When a surface Si atom (bonded to 4 O, and to F of the adsorbate; 1.5 Å below the adsorbate-free surface's top heavy atom) beside intact adsorbed HfF4 on surface of dried amorphous SiO2, with exposed Si atoms under strain and 1.4 free OH per square nanometre (θ = 0.69 nm⁻²) is calculated with HSE06 ΔSCF on r²SCAN+rVV10 geometries (remark: its lab check passed, but had no case like this; one small patch, and a learned potential made the glass; the surface is metastable, as it has a lower form; partly dissociated, with a bond stretched by over 18%; at best metastable, as a reacted form is lower), the BE(Si 2p3/2) relative to E_vac of the surface prior to adsorption (single-line experimental calibration) is 110.12 eV and the Si 2p3/2 relative binding energy (substrate line set to zero) is 1.27 eV.

We ran r²SCAN ΔSCF on r²SCAN+rVV10 geometries on a surface Si atom (bonded to H and 2 Si, and to C of the adsorbate; 0.1 Å above the adsorbate-free surface's top heavy atom; one of 2 alike) beside reacted C2H2 (inserted into a surface Si-Si bond) on hydrogen-passivated Si(100)-2×1 surface with a single H on every dimer atom (θ = 0.85 nm⁻²) (remark: other products may be lower) and found that its BE(Si 2p3/2) relative to E_vac of the surface prior to adsorption (single-line experimental calibration) is 104.32 eV, its Si 2p3/2 relative binding energy (substrate line set to zero) is 0.47 eV, its initial-state contribution to the Si 2p3/2 core-level shift relative to the substrate peak is -0.05 eV and its final-state (screening) contribution to the Si 2p3/2 binding energy shift from the substrate line is 0.52 eV.

We ran PBEsol ΔSCF on r²SCAN+rVV10 geometries on a surface Si atom (bonded to 4 Co and 2 Si, and to Zr of the adsorbate; 1.5 Å below the adsorbate-free surface's top heavy atom) beside reacted ZrCl4 (split into Cl3Zr (on Co and Si) and Cl (on Co and Si)) on adsorbate-free CoSi2(111) cut to expose an intact Si-Co-Si sandwich layer (θ = 0.91 nm⁻²) (remark: its lab check passed, but had no case like this; other products may be lower) and found that its Si 2p3/2 core-electron binding energy (CEBE) from E_F on a scale anchored to one measured line is 99.52 eV and its Si 2p3/2 relative binding energy (substrate line set to zero) is -0.05 eV.

We ran HSE06 ΔSCF on r²SCAN+rVV10 geometries on a surface Si atom (bonded to 3 N, and to F of the adsorbate; 0.4 Å above the adsorbate-free surface's top heavy atom) beside reacted HF (split into F (on Si) and H (on N)) on bare β-Si3N4 (10-10) surface (θ = 0.76 nm⁻²) (remark: its lab check passed, but had no case like this; other products may be lower) and found that its BE(Si 2p3/2) relative to E_vac of the surface prior to adsorption (single-line experimental calibration) is 108.30 eV and its Si 2p3/2 relative binding energy (substrate line set to zero) is 0.87 eV.

When a surface Si atom (bonded to 3 Ni, and to F and N of the adsorbate; 0.3 Å above the adsorbate-free surface's top heavy atom) beside reacted NF3 (split into N (on Ni and Si) and 3 × F (on Si)) on bare (010) surface of NiSi (space group Pnma, b < a and b < c) (θ = 0.89 nm⁻²) is calculated with PBEsol ΔSCF on r²SCAN+rVV10 geometries (remark: its lab check passed, but had no case like this; the thin slab distorts; the surface is metastable, as it has a lower form; other products may be lower), the Si 2p3/2 core-electron binding energy (CEBE) from E_F on a scale anchored to one measured line is 100.59 eV and the Si 2p3/2 relative binding energy (substrate line set to zero) is 0.82 eV.